DFT results

* Al1 C2 Cr2 Ti1 (space group #194), 20 GPa: OFR2 near-Fermi-level density of states (DOS, window half-width ≈ 0.4 eV) 0.586 states/eV per atom, DOS spin polarization near EF 16.08 %, maximum site-projected spin moment 0.629 μ_B
* Cr1 O8 Rb1 Te2 (space group #147): LC-ωPBE net magnetization 0.25 μB/atom
* Hf3 O9 Pb2 Sn1 (space group #65): MACE-MPA-0 (machine-learned potential) lowest zone-center optical phonon frequency (negative if imaginary) -135.9 cm-1
* Cu7 W1 (space group #139): DFT-r2SCAN ρ 10.77 g/cm^3, mean distance to the closest neighbouring atom 2.490 Å, unit-cell parameter a 4.155 Å, lattice parameter c 11.23 Å, ⟨dNN⟩ (Cu site, 12-fold coordination) 2.626 Å
* Cr1 Ni6 Rh1 (space group #69): MACE-MPA-0 (machine-learned potential) GH 94.42 GPa, Young's modulus (Voigt–Reuss–Hill average) 244.9 GPa, VRH Poisson's ratio 0.297, polycrystalline longitudinal elastic wave velocity vl 5.993 km s⁻¹, aggregate shear-wave velocity VS 3.221 km s⁻¹, ΘD (elastic) 473.5 K
* N8 Ta5 Zr3 (space group #38), in the Ta5Nb3N8 lattice: DFT-HSE06 calculated band gap 0.00 eV
* Pb1 Te5 Zn4 (space group #166): DFT-PBEsol mean atomic volume 24.5 Å³/atom
* Ge1 S3 Sn1, free-standing 2D crystal: DFT-r2SCAN E_vac − E_VBM 5.99 eV
* Mg1 Pb2 S4 Zn1 (space group #25): DFT-r2SCAN calculated band gap 0.98 eV
* Rh2 Se6 Sr1 (space group #162): DFT-HSE06 near-Fermi-level density of states (DOS, window half-width ≈ 0.2 eV) 0.304 states/eV per atom
* CGeSi (space group P-3m1): DFT-r2SCAN calculated band gap 0.00 eV
* O1 Zn1 (space group #156), uniaxial ε_[11-20] = +2.4%, ε⊥ = 0: DD-RSH-CAM calculated band gap 3.11 eV [experiment: unstrained O1 Zn1 (P63mc): band gap 3.2 eV (300 K)]
* Cd1 N2 Si1 (space group #122), +2.4% equibiaxial strain in (001): DFT-PBEsol average electron effective mass 0.30 mₑ
* Sc2Hf5ZrN8 (space group I4/mmm): vdW-DF3-opt2 near-Fermi-level density of states (DOS, window half-width ≈ 0.4 eV) 0.288 states/eV per atom
* Co2 Cr1 Sn1 (space group #225): vdW-DF-cx near-Fermi-level density of states (DOS, window half-width ≈ 0.2 eV) 0.656 states/eV per atom, average vF 1.777 10⁵ m/s, DOS spin polarization near EF 93.65 %, maximum site-projected spin moment 2.191 μ_B
* Al1 Ga4 N1 P4 (space group #160), -4.5% equibiaxial strain in (0001): rMS-RPBEl (remark: doubtful: the gap is so narrow that the bands may be crossed or inverted) calculated band gap 0.13 eV